We ran DFT (LDA) on ZnSnO2 (P4mm) and found that its enthalpy of formation is -1.25 eV/atom.
When ScIn2GaO6 (R3) is calculated with DFT-PBE, the enthalpy of formation is -2.08 eV/atom.
We ran DFT-PBE on InLuO3 (R32) and found that its enthalpy of formation is -2.50 eV/atom.
We ran r2SCAN+rVV10 on PbLa2TiO6 (R-3) (remark: doubtful: it includes the strain energy of another functional's geometry) and found that its enthalpy of formation is -3.15 eV/atom.
We ran PW91 on MnAl2B6 (C2/m) (remark: doubtful: it includes the strain energy of another functional's geometry) and found that its enthalpy of formation is -0.13 eV/atom.
When PdPtAsI (P3m1) is calculated with DFT-r2SCAN, the enthalpy of formation is -0.11 eV/atom.
We ran DFT-PBE on ordered InP0.875Sb0.125 (Cm) and found that its enthalpy of formation is -0.20 eV/atom.
When In2GaN2Sb (P3m1) is calculated with DFT (LDA), the enthalpy of formation is -0.26 eV/atom.
When Cu2In2O5 (P6_3/mmc) is calculated with RPBE (remark: doubtful: it includes the strain energy of another functional's geometry), the enthalpy of formation is -0.88 eV/atom.
We ran PW91 on ordered GeS0.5Se0.5 (R-3m) and found that its enthalpy of formation is -0.26 eV/atom.
We ran PBE+D3(BJ) on ZnGePAs (P3m1) (remark: doubtful: it includes the strain energy of another functional's geometry) and found that its enthalpy of formation is -0.11 eV/atom.
We ran WC on Al2SeS (Pmn21) (remark: doubtful: it includes the strain energy of another functional's geometry) and found that its enthalpy of formation is -0.74 eV/atom.